formula; symmetry; case; functional; lattice constant a [Å]; lattice constant c [Å]; density [g/cm³]; mean distance to the nearest neighbour [Å]; shortest distance from Sn to its first shell of neighbours [Å]; longest distance from Sn to its first shell of neighbours [Å]
SnCO4; I-4; biaxial ε_∥ = +1.2%, (001) plane; PBE; 4.900; 6.599; 4.081; 1.504; 2.001; 2.001